DFT results

Calculations on La2Ag3Zn4Al [P-4m2] with r²SCAN yield a bulk modulus of 76 GPa. With r²SCAN, we obtain for BaPd2Si [Pmmn, No. 59] a volume of 22.9 Å³ per atom. With r2SCAN+rVV10, we obtain for K2PaUTe4 [P2/m, No. 10] a density of states at the Fermi level with spin-orbit coupling of 0.39 per eV per atom. With HSE, we obtain for BaPtF6 (barium hexafluoroplatinate(IV)) [R-3, No. 148] a theoretical minimum direct band gap of 4.95 eV, a theoretical band gap with SOC of 4.65 eV and a theoretical minimum direct band gap with spin-orbit coupling of 4.75 eV.